Computed values

| Formula | Symmetry | System | Theory | D(E) averaged from about 0.4 eV below to about 0.4 eV above E_F [states/eV per atom] |
|---|---|---|---|---|
| B2 cobalt aluminide | - | substitutional ruthenium on the cobalt site, 6.25% Ru doping | rev-vdW-DF2 | 0.390 |
| Hf3ZrC2N2 | Pm | neutral Zr vacancy, 32-atom cell | DFT (LDA) | 0.177 |